Computed values

| formula | space group | functional | permittivity at 633 nm (ε1) | permittivity at 633 nm (ε2) |
|---|---|---|---|---|
| trigonal Mg₃PtCu₂ | P3̄m1, #164 | r2SCAN | -17 | 13 |
| monoclinic SrRhPdBi₂ | P2₁/m, #11 | r2SCAN+rVV10 | -4.1 | 7.9 |
| TaNiRuPt | Pmmm | r2SCAN | 12 | 42 |
| tetragonal SrIr₂Al₂ | P4/nmm, #129 | r2SCAN | 1.1 | 24 |
| monoclinic ScAg₈In₂ | C2/m, #12 | r2SCAN | -15 | 23 |
| orthorhombic La₃Sb₂Se | Immm, #71 | r2SCAN+rVV10 | 9.2 | 7.0 |
| Ba2Pt5P | I4mm | r2SCAN | 6.5 | 20 |
| monoclinic MgPtAu₄ | C2/c, #15 | r2SCAN | -7.5 | 13 |
| hexagonal Y₂MnAl₃ | P6₃/mmc, #194 | r2SCAN | -0.19 | 22 |
| Zr2Pt2In | P42/mnm | r2SCAN | 4.8 | 22 |
| monoclinic La₃Rh₂Ge₄ | C2/m, #12 | r2SCAN | 0.52 | 17 |
| tetragonal Sr₂Zn₃GaSn₄ | P4̄m2, #115 | r2SCAN | 6.0 | 25 |
| tetragonal La₂AgAu₄Zn₃ | P4̄m2, #115 | r2SCAN | -11 | 12 |
| tetragonal BaAu₃Ga | I4mm, #107 | r2SCAN | 2.4 | 20 |
| tetragonal MgHf₂Zr₃ | P4/mmm, #123 | r2SCAN | -4.5 | 22 |
| orthorhombic NbVNi | Imma, #74 | r2SCAN | -0.37 | 28 |